{"formula": "Ta3NbW2C3", "sg": "P3m1", "case": "P3m1 order with 25% unlike pairs", "xc": "r2SCAN+SOC", "average volume per atom [A^3/atom]": 13.3}
{"formula": "C8H12O4", "sg": "P-1", "xc": "DD-RSH-CAM", "theoretical E_g^dir [eV]": 8.113}